## an O vacancy in amorphous In-Mg-Zn oxide (In:Mg:Zn = 3:1:2)
DFT-r2SCAN results
remark: a learned potential made the glass; not checked against measurements; the RPA puts such levels lower in energy; leaves out sites that trap nothing; some of its traps are shallow in r2SCAN, and may ionise in a larger cell
standard deviation among sites of the thermodynamic charge transition level (+2/0): 0.28 eV
standard deviation of the (+2/0) charge transition level over sites, after any downhill hop in each charge state: 0.15 eV
standard deviation across sites of the ε(+2/0) level, with the +2 and 0 states at the same site: 0.22 eV

## rhombohedral LaAlO$_{3}$, Cu dopant on an Al site, spin magnetic moments of 0 and 1 μB in charge states +2 and +1, respectively
DFT-HSE06 results
remark: the spin is unsure; a lower electronic state was found; such values missed their lab check
photoluminescence linewidth at 0 K for recombination of a conduction-band electron with the defect in charge state +2: 0.51 eV

## Ga-doped monoclinic ZrO$_{2}$ (P21/c) with Ga on 6.25% of cation sites and charge-compensating vacancies on 1.56% of O sites, Zr$_{30}$Ga$_{2}$O$_{63}$ SQS supercell, one configuration, matched to the polar phase's (001) plane at +2% biaxial strain, own lowest-energy orientation
HSE06 on r2SCAN+rVV10 geometries results
remark: not checked against measurements
calculated energy gap (counting any defect levels): 5.26 eV

## adsorbed Mo(CO)5 on Si-terminated Mo5Si3(110)
r2SCAN+rVV10//rev-vdW-DF2 results
remark: the same calculation in rev-vdW-DF2 missed its lab check; a ligand is bound by another atom than usual
formation energy taking Mo(s), CH$_{4}$(g), H$_{2}$O(g) and H$_{2}$(g) as the reference states: 8.85 eV

## non-crystalline In–Ga–Zn oxide with [In]:[Ga]:[Zn] = 1:2:1, Ga atom (bonded to 5 O; 3.97 Å from the defect) at an O vacancy holding two H (charge 0; as two H on metals; the missing O was bonded to 2 Ga and 1 Zn; nearest metals Zn at 1.7 Å, Ga at 1.9 Å, Ga at 2.1 Å, Ga at 3.1 Å and Zn at 3.3 Å)
DFT-r2SCAN results
remark: such values missed their lab check; a learned potential made the glass; the sign means little, as η is near 1
C_Q(⁷¹Ga): -15.6 MHz
electric field gradient asymmetry parameter: 0.97

## wurtzite AlN [P6$_{3}$mc], Ca dopant on an Al site adjacent to a Ca dopant on an Al site, lowest-energy structure taken separately for each charge
DD-r2SCAN results
remark: not checked against measurements
lowest eigenvalue of the elastic dipole tensor in charge state -1, with the Fermi level at the VBM (positive for lattice expansion): 19.4 eV
intermediate principal value of the elastic dipole tensor (positive = expansive) for charge state -1, Fermi level at the VBM: 42.2 eV
largest elastic dipole eigenvalue at charge -1, Fermi energy at the valence-band maximum (positive if the lattice expands): 43.4 eV

## InAl$_{3}$As$_{4}$ [P$\bar{4}$3m], W dopant on an Al site, ordered phase of the alloy
DD-RSH-CAM results
most positive stable charge: 1 e
lowest stable defect charge state: -1 e

## gas-phase ion-pair formation e⁻ + Pd(OH)(Me-amd) → Pd(OH)⁻ + Me-amd⁺ (rearranged) + e⁻, Me-amd: N,N'-dimethylacetamidinato
ωB97M-V//ωB97X-D3(BJ) results
remark: not checked against measurements
thermodynamic threshold energy at 0 K: 9.56 eV